Computed values

HSE predicts that TlPbSCl (space group P3m1) has a calculated least direct gap of 1.65 eV, a calculated band gap with spin-orbit coupling of 1.23 eV and a calculated least direct gap with spin-orbit coupling of 1.35 eV.
HSE gives C12H12CrO6 (space group R3) a calculated least direct gap of 4.40 eV and a calculated band gap with spin-orbit coupling of 4.39 eV.